DFT results

formula  symmetry  case  theory  theoretical width of the largest electronic gap close to EF [eV]  theoretical highest occupied to lowest unoccupied eigenvalue gap [eV]  experiment
Sc5Al3N8  P2/m  Ge substituting for Al (site 1 of 2), 1 in 6  HSE06  1.436  0.000  -
3R graphite (carbon)  -  S at a substitutional site, site fraction 1/64  r²SCAN  0.251  0.251  undoped C (phase not stated): band gap = 5.5 eV (indirect)
orthorhombic BaCaZnSe3  Cmcm  -  r2SCAN+D3(BJ)-ATM  2.245  2.245  -
CaMgS2O8  P-3m1  -  revM06  9.726  9.726  -